First-principles data

| Compound | Space group | System | Method | Remark | Result |
|---|---|---|---|---|---|
| Hf<sub>4</sub>S<sub>7</sub>Se | Pm | - | PBE+D3(BJ) | - | hole mass (harmonic mean over directions) 0.324 m_e |
| LiInTe<sub>2</sub> (lithium indium telluride) | P3m1 | +2.25% biaxial (0001) strain at constant perpendicular cell length | PW91 | without LO-TO splitting | top optical phonon 304 cm-1 |
| rock-salt TiN | Fm-3m | - | rSCAN | - | density of states within about 0.2 eV of the Fermi level 0.387 states/eV per atom; mean Fermi velocity 7.683 10⁵ m/s |
| InGaSe<sub>2</sub> (indium gallium selenide) | - | 2D slab, +1.5% in-plane biaxial strain | DFT (r2SCAN) | - | mean distance to the nearest neighbour 2.577 Å; height between the outermost atoms 5.015 Å; shortest distance from Ga to its first shell of neighbours 2.527 Å; longest distance from Ga to its first shell of neighbours 2.623 Å |
| CaSnPbCl<sub>6</sub> (calcium tin lead chloride) | P312 | ε<sub>biax</sub> = +1.2% in the (0001) plane | DFT (PBEsol) | - | lattice constant a 7.157 Å; lattice constant c 5.930 Å; density 3.653 g/cm³; mean distance to the nearest neighbour 2.772 Å; shortest distance from Ca to its first shell of neighbours 2.749 Å; longest distance from Ca to its first shell of neighbours 2.749 Å |
| HfSSe | P3m1 | +0.75% uniaxial strain along [1-100] | PET-OMAD-S+D3(BJ) (machine-learned potential) | - | volume 21 Å³/atom |
| Mg7PbSe6Te2 | Amm2 | -1.2% uniaxial strain along [001] | PBE+D3(BJ) | - | volume 30 Å³/atom |
| AlB<sub>5</sub>N<sub>6</sub> | Amm2 | - | PBE+D3 | - | volume 10 Å³/atom |
| HgCdTe2 | R3m | on the lattice of PbCdTe2 | optB88-vdW | - | calculated smallest direct gap 0.374 eV |
| Mg<sub>4</sub>Hf<sub>2</sub>SnSiN<sub>8</sub> | P1 | - | SevenNet-0+D3(BJ) (machine-learned potential) | - | bulk modulus 143 GPa |
| Al<sub>2</sub>PAs | R3m | - | DFT (r2SCAN) | - | energy of formation -0.7 eV/atom |
| Li<sub>4</sub>In<sub>2</sub>GaSb (lithium indium gallium antimonide) | R-3m | - | MACE-MPA-0 (machine-learned potential) | without LO-TO splitting | top optical phonon 306 cm-1 |